| Compound | Symmetry | Functional | Calculated VBM–CBM gap [eV] |
|---|---|---|---|
| orthorhombic ScWFe | Imma, orthorhombic | r2SCAN meta-GGA | 0.00 |